DFT results

With DFT-HSE06, we obtain for Zr on Hf's site in HfO2 [Pca21] (in its lowest form at each charge) (remark: not checked against measurements) a P<sub>min</sub> (q = 0), lowest principal value of the elastic dipole tensor P<sub>ij</sub> (P > 0 for expansion) of 0.4 eV, a median of the three elastic dipole tensor eigenvalues for the defect with charge 0 (positive when the crystal tends to expand) of 0.5 eV and a largest principal value of the elastic dipole tensor in charge state 0 (positive for lattice expansion) of 0.7 eV. Calculations on Cr on Si's site in zinc-blende SiGe [F-43m] (an ordered alloy, in its lowest form at each charge) with DD-r2SCAN (remark: not checked against measurements) yield a lowest eigenvalue of the elastic dipole tensor in charge state -1, with the Fermi level at the VBM (positive for lattice expansion) of -0.5 eV, an intermediate principal value of the force dipole tensor (elastic dipole, positive for dilation of the crystal) in the -1 charge state, E<sub>F</sub> at the valence band top of 0.3 eV and a largest principal value of the elastic dipole tensor in charge state -1 with the Fermi level at the VBM (positive for lattice expansion) of 8.5 eV. With DD-r2SCAN, we obtain for a fluorine interstitial defect adjacent to a lithium-on-gallium substitution (F<sub>i</sub>–Li<sub>Ga</sub>) in gallium(III) nitride (ground-state configuration in each charge state) (remark: not checked against measurements) a lowest eigenvalue of the elastic dipole tensor in charge state -1, with the Fermi level at the VBM (positive for lattice expansion) of 6.5 eV, an intermediate principal value of the force dipole tensor (elastic dipole, positive for dilation of the crystal) in the -1 charge state, E<sub>F</sub> at the valence band top of 8.1 eV and a largest principal value of the elastic dipole tensor in charge state -1 with the Fermi level at the VBM (positive for lattice expansion) of 19.9 eV. With DFT-r2SCAN, we obtain for a sulfur interstitial defect (S<sub>i</sub>) in monoclinic ordered Hf<sub>0.5</sub>Zr<sub>0.5</sub>O<sub>2</sub> [Pc] (chemically ordered alloy, most stable configuration on the diffusion path) (remark: a rival form or path lies close; not checked against measurements) a lowest eigenvalue of the elastic dipole tensor in charge state +2, with the Fermi level at the VBM (positive for lattice expansion) of 6.4 eV, an intermediate principal value of the force dipole tensor (elastic dipole, positive for dilation of the crystal) in the +2 charge state, E<sub>F</sub> at the valence band top of 18.0 eV and a largest principal value of the elastic dipole tensor in charge state +2 with the Fermi level at the VBM (positive for lattice expansion) of 34.0 eV. Calculations on a ruthenium-on-silicon substitution (RuSi) in 4H-carborundum (ground-state configuration in each charge state) with DFT-r2SCAN (remark: not checked against measurements) yield a P<sub>min</sub> (q = 0), lowest principal value of the elastic dipole tensor P<sub>ij</sub> (P > 0 for expansion) of 7.3 eV, a median of the three elastic dipole tensor eigenvalues for the defect with charge 0 (positive when the crystal tends to expand) of 7.3 eV and a largest principal value of the elastic dipole tensor in charge state 0 (positive for lattice expansion) of 7.6 eV. Calculations on Co on Ge's site in rutile GeO2 [P42/mnm] (in its lowest form at each charge) with DFT-r2SCAN (remark: the supercell may bias an open shell's anisotropy; not checked against measurements) yield a lowest eigenvalue of the elastic dipole tensor in charge state -2, with the Fermi level at the VBM (positive for lattice expansion) of 6.8 eV, an intermediate principal value of the force dipole tensor (elastic dipole, positive for dilation of the crystal) in the -2 charge state, E<sub>F</sub> at the valence band top of 13.8 eV and a largest principal value of the elastic dipole tensor in charge state -2 with the Fermi level at the VBM (positive for lattice expansion) of 14.2 eV. Calculations on tungsten on a lattice site (WC) in cubic carbon [Fd-3m] (ground-state configuration in each charge state) with DD-r2SCAN yield a lowest eigenvalue of the elastic dipole tensor in charge state +1, with the Fermi level at the VBM (positive for lattice expansion) of 40.4 eV, an intermediate principal value of the force dipole tensor (elastic dipole, positive for dilation of the crystal) in the +1 charge state, E<sub>F</sub> at the valence band top of 40.4 eV and a largest principal value of the elastic dipole tensor in charge state +1 with the Fermi level at the VBM (positive for lattice expansion) of 51.7 eV. Calculations on a boron-on-silicon substitution (BSi) in beta-trisilicon tetranitride (ground-state configuration in each charge state) with DFT-HSE06 (remark: not checked against measurements) yield a lowest eigenvalue of the elastic dipole tensor in charge state -1, with the Fermi level at the VBM (positive for lattice expansion) of -12.0 eV, an intermediate principal value of the force dipole tensor (elastic dipole, positive for dilation of the crystal) in the -1 charge state, E<sub>F</sub> at the valence band top of -11.1 eV and a largest principal value of the elastic dipole tensor in charge state -1 with the Fermi level at the VBM (positive for lattice expansion) of -11.0 eV. With DD-r2SCAN, we obtain for a hydrogen interstitial defect adjacent to an arsenic-on-gallium antisite (H<sub>i</sub>–As<sub>Ga</sub>) in gallium(III) arsenide (ground-state configuration in each charge state) a lowest eigenvalue of the elastic dipole tensor in charge state -1, with the Fermi level at the VBM (positive for lattice expansion) of 6.3 eV, an intermediate principal value of the force dipole tensor (elastic dipole, positive for dilation of the crystal) in the -1 charge state, E<sub>F</sub> at the valence band top of 6.3 eV and a largest principal value of the elastic dipole tensor in charge state -1 with the Fermi level at the VBM (positive for lattice expansion) of 7.5 eV. Calculations on a hydrogen interstitial defect adjacent to carbon on a lattice site (H<sub>i</sub>–C<sub>Ge</sub>) in germanium (ground-state configuration in each charge state) with DFT-r2SCAN yield a P<sub>min</sub> (q = 0), lowest principal value of the elastic dipole tensor P<sub>ij</sub> (P > 0 for expansion) of -9.5 eV, a median of the three elastic dipole tensor eigenvalues for the defect with charge 0 (positive when the crystal tends to expand) of -9.5 eV and a largest principal value of the elastic dipole tensor in charge state 0 (positive for lattice expansion) of 5.5 eV. Calculations on a cobalt-on-silicon substitution (CoSi) in sinoite (disilicon dinitride oxide) (ground-state configuration in each charge state) with DD-r2SCAN (remark: the supercell may bias an open shell's anisotropy; not checked against measurements) yield a lowest eigenvalue of the elastic dipole tensor in charge state -1, with the Fermi level at the VBM (positive for lattice expansion) of 5.6 eV, an intermediate principal value of the force dipole tensor (elastic dipole, positive for dilation of the crystal) in the -1 charge state, E<sub>F</sub> at the valence band top of 10.5 eV and a largest principal value of the elastic dipole tensor in charge state -1 with the Fermi level at the VBM (positive for lattice expansion) of 13.4 eV. Calculations on Co on Au's site next to a vacancy of Au in Au [Fm-3m] (in the lowest form on its migration path) with DFT-PBEsol (remark: a rival form or path lies close; this method missed its lab check) yield a lowest principal elastic dipole moment (positive sign: defect expands the lattice) of -13.3 eV, a second-largest principal component of the elastic dipole tensor (positive if the defect expands the lattice) of -13.1 eV and an elastic dipole tensor, max. principal value (> 0 for expansion) of -13.1 eV. Calculations on a scandium–oxygen divacancy (VSc–VO) in C-type scandium(III) oxide (ground-state configuration in each charge state) with DFT-r2SCAN (remark: not checked against measurements) yield a lowest eigenvalue of the elastic dipole tensor in charge state -1, with the Fermi level at the VBM (positive for lattice expansion) of -0.5 eV, an intermediate principal value of the force dipole tensor (elastic dipole, positive for dilation of the crystal) in the -1 charge state, E<sub>F</sub> at the valence band top of 8.3 eV and a largest principal value of the elastic dipole tensor in charge state -1 with the Fermi level at the VBM (positive for lattice expansion) of 9.8 eV. Calculations on an iridium-on-indium substitution (IrIn) in cubic indium sesquioxide (ground-state configuration in each charge state) with DFT-r2SCAN (remark: the supercell may bias an open shell's anisotropy; not checked against measurements) yield a lowest eigenvalue of the elastic dipole tensor in charge state +2, with the Fermi level at the VBM (positive for lattice expansion) of -4.9 eV, an intermediate principal value of the force dipole tensor (elastic dipole, positive for dilation of the crystal) in the +2 charge state, E<sub>F</sub> at the valence band top of -2.9 eV and a largest principal value of the elastic dipole tensor in charge state +2 with the Fermi level at the VBM (positive for lattice expansion) of -1.4 eV. Calculations on an oxygen vacancy defect (VO) in corundum (aluminium oxide) (ground-state configuration in each charge state) with DFT-HSE06 (remark: not checked against measurements) yield a P<sub>min</sub> (q = 0), lowest principal value of the elastic dipole tensor P<sub>ij</sub> (P > 0 for expansion) of -3.6 eV, a median of the three elastic dipole tensor eigenvalues for the defect with charge 0 (positive when the crystal tends to expand) of -1.2 eV and a largest principal value of the elastic dipole tensor in charge state 0 (positive for lattice expansion) of -0.4 eV. With RPBE, we obtain for the zirconium–vacancy pair (VAl–ZrAl) in aluminium (in the lowest-energy configuration along its migration path) (remark: the same calculation in PBEsol missed its lab check) a lowest principal elastic dipole moment (positive sign: defect expands the lattice) of 0.6 eV, a second-largest principal component of the elastic dipole tensor (positive if the defect expands the lattice) of 1.3 eV and an elastic dipole tensor, max. principal value (> 0 for expansion) of 1.3 eV. With DFT-r2SCAN, we obtain for an antimony-on-silicon substitution (SbSi) in orthorhombic nickel monosilicide [Pnma] (remark: not checked against measurements) a lowest principal elastic dipole moment (positive sign: defect expands the lattice) of 10.2 eV, a second-largest principal component of the elastic dipole tensor (positive if the defect expands the lattice) of 13.0 eV and an elastic dipole tensor, max. principal value (> 0 for expansion) of 13.1 eV. Calculations on Sb on Co's site in B20 CoSi [P213] with DFT-r2SCAN (remark: not checked against measurements) yield a lowest principal elastic dipole moment (positive sign: defect expands the lattice) of 23.4 eV, a second-largest principal component of the elastic dipole tensor (positive if the defect expands the lattice) of 23.4 eV and an elastic dipole tensor, max. principal value (> 0 for expansion) of 28.2 eV. Calculations on Ir on Mo's site in alpha-MoSi2 [I4/mmm] with DFT-PBEsol (remark: not checked against measurements) yield a lowest principal elastic dipole moment (positive sign: defect expands the lattice) of -4.5 eV, a second-largest principal component of the elastic dipole tensor (positive if the defect expands the lattice) of 1.0 eV and an elastic dipole tensor, max. principal value (> 0 for expansion) of 1.0 eV. Calculations on interstitial C in wurtzite ZnO [P63mc] (in the lowest form on its migration path) with DFT-PBEsol (remark: a rival form or path lies close; not checked against measurements) yield a lowest eigenvalue of the elastic dipole tensor in charge state +4, with the Fermi level at the VBM (positive for lattice expansion) of 33.6 eV, an intermediate principal value of the force dipole tensor (elastic dipole, positive for dilation of the crystal) in the +4 charge state, E<sub>F</sub> at the valence band top of 36.6 eV and a largest principal value of the elastic dipole tensor in charge state +4 with the Fermi level at the VBM (positive for lattice expansion) of 36.6 eV. With RPBE, we obtain for Ge on Ti's site next to a vacancy of Ti in C54 TiSi2 [Fddd] (in the lowest form on its migration path) (remark: a rival form or path lies close; not checked against measurements) a lowest principal elastic dipole moment (positive sign: defect expands the lattice) of -7.0 eV, a second-largest principal component of the elastic dipole tensor (positive if the defect expands the lattice) of 1.8 eV and an elastic dipole tensor, max. principal value (> 0 for expansion) of 8.6 eV. With DFT-r2SCAN, we obtain for a cadmium-on-zirconium substitution (CdZr) in m-zirconium oxide (ground-state configuration in each charge state) (remark: not checked against measurements) a P<sub>min</sub> (q = 0), lowest principal value of the elastic dipole tensor P<sub>ij</sub> (P > 0 for expansion) of 2.9 eV, a median of the three elastic dipole tensor eigenvalues for the defect with charge 0 (positive when the crystal tends to expand) of 10.5 eV and a largest principal value of the elastic dipole tensor in charge state 0 (positive for lattice expansion) of 13.4 eV. With DD-r2SCAN, we obtain for a hydrogen interstitial defect adjacent to an indium vacancy defect (H<sub>i</sub>–v<sub>In</sub>) in monoclinic indium gallium zinc oxide [P2/m] (cations ordered, energetically most favourable configuration at each charge) (remark: not checked against measurements) a lowest eigenvalue of the elastic dipole tensor in charge state -2, with the Fermi level at the VBM (positive for lattice expansion) of -2.4 eV, an intermediate principal value of the force dipole tensor (elastic dipole, positive for dilation of the crystal) in the -2 charge state, E<sub>F</sub> at the valence band top of 1.0 eV and a largest principal value of the elastic dipole tensor in charge state -2 with the Fermi level at the VBM (positive for lattice expansion) of 2.6 eV. With DFT-HSE06, we obtain for Ge on Si's site next to a vacancy of Si in diamond cubic Si [Fd-3m] (in the lowest form on its migration path) (remark: a rival form or path lies close; the same calculation in r2SCAN missed its lab check) a P<sub>min</sub> (q = 0), lowest principal value of the elastic dipole tensor P<sub>ij</sub> (P > 0 for expansion) of -19.6 eV, a median of the three elastic dipole tensor eigenvalues for the defect with charge 0 (positive when the crystal tends to expand) of -19.2 eV and a largest principal value of the elastic dipole tensor in charge state 0 (positive for lattice expansion) of 1.2 eV.